{"compound": "Cs2PdPt2S4", "space_group": "C2/m", "method": "DFT (r2SCAN)", "remark": "doubtful: it includes the strain energy of another functional's geometry", "excess enthalpy over a mechanical mixture of Fmmm Cs2Pt3S4 and Fmmm Cs2Pd3S4 [meV atom⁻¹]": -4.416}